First-principles data

## gaseous AlMe3(OH2)
PBE0-D3(BJ) results
min. d(Al-C) (central atom–ligand): 1.966 Å
r_max(Al–C), central atom to ligand: 1.978 Å
R(Al-O), central atom-ligand: 2.061 Å
partial charge on the central Al from IAO population analysis: 1.12 e
atoms-in-molecules (AIM) charge of the central Al atom: 2.35 e

## alpha-quartz SiO2 (space group P3221), fluorine at an interstitial site, charge -1, atom: Si with 4 O at 1.65 to 1.73 Å and 1 F at 1.72 Å, 1.7 Å from the defect
DFT-r2SCAN results
net Bader charge on Si in the ground state: 3.26 e
change in Si Bader charge relative to the perfect crystal: 0.03 e

## GeH4/m-HfO2(-111) (clean surface), molecularly adsorbed at 0.76 per nm²
HSE06-D3//r2SCAN+rVV10 results
remark: not checked against measurements
adsorption energy E_ads (negative = exothermic): -0.54 eV

## InGaZnO4 in a low-density amorphous state at 4.75 g/cm³, metal with a share of the trapped electrons at interstitial H (charge -1; with two electrons trapped on metals)
LAK ΔSCF on r2SCAN geometries results
remark: not checked against measurements; a learned potential made the glass; some sites may ionize in a larger cell; most sites include a lasting rearrangement of the glass; most sites are probably less stable than at charge +1
Ga 2p ΔBE spread (1σ over the 5 selected sites that are Ga): 0.24 eV

## tetragonal LaAuSb2 (space group P4/nmm), r2SCAN-relaxed structure
LAK + Boltzmann transport with a constant mean free path results
remark: not checked against measurements; without dispersion, so weakly bound layers or chains may lie too far apart
Δρ⊥/ρ0 (orbital, averaged over three axes, Bλ = 100 T·nm): 2.0 %
Δρ⊥/ρ0 (orbital, averaged over three axes, Bλ = 1000 T·nm): 66 %
relative resistivity change from orbital motion in a longitudinal magnetic field, averaged over three axes at Bℓ = 100 T nm: 0.97 %
relative resistivity change from orbital motion in a longitudinal magnetic field, averaged over three axes at Bℓ = 1000 T nm: 13 %

## the reaction HCOOH* → HCOO* + H* on Mo(110) precovered with 8.9 Cl per nm², 1.12 nm² cell
r2SCAN+rVV10//rev-vdW-DF2 results
remark: not checked against measurements; the layer rearranges into a higher form than its reference, and a lower one may exist
energy change of the surface reaction, each species adsorbed on its own: -0.59 eV

## gas-phase reaction Ti(MeCp)(NEt2)3 → Ti(MeCp)(NEt2)2 + NEt2
ωB97M-V//PBE0-D3(BJ) results
remark: not checked against measurements
reaction enthalpy for bond cleavage at 298 K: 246.1 kJ/mol
free energy change ΔG for the reaction at 298 K, 1 bar: 176 kJ/mol
free energy change ΔG for the reaction at 500 K, 1 bar: 130 kJ/mol
free energy change ΔG for the reaction at 700 K, 1 bar: 85 kJ/mol

## subsurface fluorine occupying an interstitial position in Al(111), F coverage of 2.0 atoms/nm², most favorable site at most 2.15 Å beneath the surface
rev-vdW-DF2 results
remark: this method missed its lab check on pure metals; reference state: has an imaginary mode, so a lower structure may lie near
ΔE vs. F(ads): 1.43 eV

## P on Ta's site in amorphous TaN, mean over sites
DFT-r2SCAN results
remark: not checked against measurements; a learned potential made the glass
E_sub (vs. bulk P and bulk Ta): 2.68 eV

## MgRh6As4 (space group P-6m2), r2SCAN structure
DFT-PBEsol results
average carrier speed at the Fermi level: 3.21 ×10⁵ m/s

## S substituting for Ti at the coincidence interface of C54 TiSi2(001) with Ti-terminated TiN(111), one solute atom per 1.38 nm², matched at 7:19 surface cells, rotated by 4.2°, TiN strained by -3.1% and -3.6%, with a the shortest axis and c the longest
RPBE results
remark: the same calculation in r2SCAN missed its lab check; an idealized interface, with no sites tried inside the TiN; the host has moments that may be an artifact; the interface was relaxed in a higher electronic state; the conductor would break within itself first
solute-induced change in the work of separation per solute atom in the Rice-Wang model, solute on the TiSi2 side after fracture (negative = embrittling): -2.07 eV

## Si(001)-(2×1) surface covered with adsorbed hydrogen, band of the twist of SiH2 bonded to two Si (2 modes per cell) at the reacting site before the step H* + H* → H2(g) (with one atom from each of two neighbouring top atoms that aren't dimerised (SiH-H and SiH-H); each site atom also has an outer H), 2.4 nm² surface cell
rev-vdW-DF2 results
harmonic band position averaged over modes with intensities as weights: 581 cm⁻¹